First-principles data

compound, symmetry, case, theory, remark, surface energy per unit area [J/m^2], experimental value
CsScS2, C2/c, (110) surface plane, r2SCAN meta-GGA, -, 0.11, -
AsTeBr, F-43m, (110) surface plane, r²SCAN+rVV10, perhaps lowered by a distortion, 0.33, -
Mo3Mn, P4/mmm, (113) surface, r2SCAN meta-GGA, perhaps lowered by a distortion, 2.82, -
NaNiO2, P3121, (11-21) surface, r2SCAN meta-GGA, may be polar, 0.92, -
Cs4Pt(N3)2, I-42d, (112) surface plane, r²SCAN+rVV10, -, 0.27, -
Ti2ON2, Iba2, (110) surface plane, r2SCAN meta-GGA, -, 1.45, -
WC-type MoN, P-6m2, (0001) surface, r2SCAN meta-GGA, -, 1.59, -
α-Ga2O3, R-3c, (10-11) surface, r2SCAN meta-GGA, -, 1.62, -
NaNi4O8, C2/m, (10-1) surface plane, r2SCAN meta-GGA, -, 1.14, -
Cd2Nb2O6F, Fd-3m, (311) surface plane, r2SCAN meta-GGA, -, 0.71, -
Cu6GeWS8, F-43m, (110) surface plane, r2SCAN meta-GGA, may be polar, 0.83, -
CaSmCoRuSi2, P4/nmm, (001) surface plane, r2SCAN meta-GGA, -, 0.56, -
Fr2Te, Fm-3m, (110) surface, r2SCAN meta-GGA, -, 0.17, -
Cs2RbScF6, Fm-3m, (111) surface plane, r2SCAN meta-GGA, perhaps lowered by a distortion, 0.65, -
BiAuO2, C2/m, (20-1) surface, r2SCAN meta-GGA, -, 0.35, -
AlVO4, F-43m, (110) surface, r2SCAN meta-GGA, may be polar, 1.99, -
Ti3Co3GaGe2, P-62m, (11-21) surface, r2SCAN meta-GGA, -, 1.87, -
Sc4FePd3Sb4, P-43m, (100) surface plane, r²SCAN+rVV10, -, 1.42, -
Ge2TeO6, P-31m, (11-20) surface plane, r2SCAN meta-GGA, -, 0.71, -
KScTe2, R-3m, (10-11) surface plane, r²SCAN+rVV10, -, 0.50, -
CeCoB4, Cmmm, (201) surface plane, r2SCAN meta-GGA, -, 2.09, -
MgBeSi, F-43m, (331) surface plane, r2SCAN meta-GGA, -, 1.17, -
AlBrF4, P21/c, (100) surface, r2SCAN meta-GGA, -, 0.38, -
Ba4Be3Si20, Pm-3n, (110) surface plane, r2SCAN meta-GGA, -, 0.97, -
MnGaAl2As4, I-42m, (103) surface plane, r2SCAN meta-GGA, -, 0.74, -
Rb3AsSe4, Pnma, (001) surface plane, r2SCAN meta-GGA, -, 0.20, -
stannite Cu2HgSiTe4, I-42m, (102) surface, r²SCAN+rVV10, -, 0.48, -
Rb3AgO, P63/mmc, (11-20) surface plane, r2SCAN meta-GGA, -, 0.14, -
Ta, Im-3m, (110) surface plane, r2SCAN meta-GGA, -, 2.57, "Ta (bcc, Im-3m): mean surface energy 2.8 J/m²"
MgBeSiO4, Pc, (010) surface plane, r2SCAN meta-GGA, -, 0.81, -
Ca2RuTcO6, P21/c, (011) surface plane, r2SCAN meta-GGA, -, 1.46, -
LaMnSiO5, C2/c, (100) surface plane, r2SCAN meta-GGA, -, 0.48, -